r2SCAN with semicore states gives an O atom (bonded to 1 Ga and 3 Zn at 1.84 to 2.03 Å) in amorphous InGaZnO4 with a low mass density of 5.24 g cm⁻³ (defect-free, quenched sample 5) (remark: such values missed their lab check; a learned potential made the glass) a quadrupole coupling C_Q of ¹⁷O of 2.31 MHz.
rev-vdW-DF2 predicts that the band of the bend of OH bonded to Si (the highest in wavenumber of 3 such; one mode per cell) at the reacting site after the step O-H* + Hf(OMe)4 → O-Hf(OMe)3* + MeOH on α-cristobalite SiO2(101) with 4.9 single silanols per nm² (1.6 nm² cell) (remark: not checked against measurements; the product may have lower forms) has an infrared intensity (per cell, field normal to the surface) of 1.0 km/mol.